Calculated properties

We ran r2SCAN with HSE06 band edges on C substituting for O (C_O) in δ-strontium metasilicate (Wyckoff position 2i (0.44, 0.69, 0.86), at the chemical potential limit that most favours the defect) and found that its defect formation energy at the valence band maximum (q = +4) is -1.91 eV, its defect formation energy at the valence band maximum (q = +3) is -1.33 eV and its defect formation energy at the valence band maximum (q = +2) is -0.52 eV. When MnPt2Te6 [C2/m] is calculated with r2SCAN+rVV10, the electric field gradient Vzz at Pt is 5.99 ×10²¹ V/m² and the EFG asymmetry parameter η at the Pt site is 0.52. When ordered Ba0.8Ca0.2Te [R-3m] is calculated with r2SCAN+rVV10 and r2SCAN, the m_pol (holes) is 0.82 m_e. When SrFePtO6 [P312] is calculated with r2SCAN, the antiferromagnetic transition temperature is 40 K, the magnetic transition temperature from mean-field theory (MFT) is 140 K, the paramagnetic Curie–Weiss temperature is -56 K, the magnon bandwidth is 143 meV, the maximum magnon velocity v_max is 10 km s⁻¹ and the velocity of the slowest spin waves is 4.3 km s⁻¹. We ran r2SCAN on Ni3Pt2 [R-3m] and found that its electric field gradient Vzz at Pt is 6.64 ×10²¹ V/m² and its EFG asymmetry parameter η at the Pt site is 0.00. When PdAu2 [C2/m] is calculated with r2SCAN, the EFG asymmetry parameter η at the Pd site is 0.26. We ran r2SCAN with HSE06 band edges on Li substituting for Sr (Li_Sr) in double perovskite strontium magnesium molybdenum oxide [I4/m] (Δμ at the growth limit of lowest defect ΔHf) and found that its defect formation energy at the valence band maximum (q = 0) is 2.53 eV. We ran r2SCAN on the Mössbauer hyperfine parameters of 197Au in Sr2Cu3AuGa4 [P-4m2] and found that its quadrupole splitting ΔEQ of Au is 0.50 mm/s, its electric field gradient Vzz at Au is 4.69 ×10²¹ V/m² and its EFG asymmetry parameter η at the Au site is 0.00.